First-principles data

At the rev-vdW-DF2 level, adsorbed Al(C$_2$H$_5$)F on the Al-terminated γ-TiAl(110) surface shows an adsorbate Al–F bond length of 1.89 Å.
At the rev-vdW-DF2 level, Al(C$_2$H$_5$)F on the Al-terminated (110) surface of Al$_3$Ta shows an adsorbate Al–F bond length of 1.87 Å.